{"compound": "InAsS3", "system": "neutral S vacancy (next to 1 As and 2 In) in a sheet, 20-atom cell, from the pure elements", "method": "r²SCAN", "formation energy [eV]": 1.67}
{"compound": "bowieite (rhodium(III) sulfide)", "experiment": "band gap = 0.8 eV (orthorhombic, thermal gap)", "method": "DSH+SOC", "calculated widest gap in the density of states around EF [eV]": 1.080, "calculated HOMO-LUMO energy gap ΔEHL [eV]": 1.080}
{"compound": "WMoSSe₃", "space_group": "P2/m, no. 10", "method": "optB88-vdW", "mh* (harmonic average over directions) [m₀]": 0.976}
{"compound": "Zr₃NiAuCuAl₃", "space_group": "P3, no. 143", "system": "neutral interstitial boron (Bᵢ), supercell size: 27 atoms", "method": "MS-B86bl", "near-Fermi-level density of states (DOS, window half-width ≈ 0.4 eV) [states/eV per atom]": 0.511}
{"compound": "Ti₂Sn₃S₄Se₆", "space_group": "Cm, no. 8", "system": "sheet, 2-layer stack", "method": "HSE06+D3(BJ)", "remark": "doubtful", "electron affinity χ [eV]": 5.36}
{"compound": "Zr₆N₇Br", "space_group": "P1, no. 1", "system": "dopants close together", "method": "rVV10", "remark": "doubtful: it includes the strain energy of another functional's geometry", "pair interaction energy E_int (negative values indicate attraction) [eV]": -7.225}
{"compound": "Sc₄HfAl₂ (101̄1) surface", "space_group": "R3̄m, no. 166", "system": "4.1-Å-thick slab", "method": "SOGGA", "WF [eV]": 3.40}
{"compound": "Sn2Cd2PbSeTe4", "space_group": "Cmmm", "method": "PBEsol", "atomic volume [Å³/atom]": 29.1}
{"compound": "Hf₃Au₂CuAl₃ (101̄0) surface", "space_group": "P6̄2m, no. 189", "system": "5.8-Å-thick slab", "method": "PET-MAD-S 1.6 (machine-learned potential)", "γ_surf [J/m²]": 2.04}
{"compound": "ordered Zr₀.₈Ti₀.₂Zn", "space_group": "P4/mmm, no. 123", "method": "r2SCAN+D3(BJ)-ATM", "formation energy from the elements [eV per atom]": -0.31}
{"compound": "Ti₃Fe₈Al", "space_group": "P3m1, no. 156", "system": "neutral aluminum on the iron site (Al_Fe) (site 2 of 4), supercell size: 36 atoms", "method": "r²SCAN", "remark": "doubtful", "near-Fermi-level density of states (DOS, window half-width ≈ 0.4 eV) [states/eV per atom]": 0.597, "spin polarization P close to the Fermi level [%]": -10.46, "total spin magnetic moment of the cell [μB]": 39.69, "largest on-site spin moment [μB]": 2.531}
{"compound": "Sr2Au2Al", "space_group": "C2/m", "system": "neutral Sr vacancy (8-fold site), 30-atom cell, from the pure elements", "method": "r²SCAN", "formation energy [eV]": 1.72}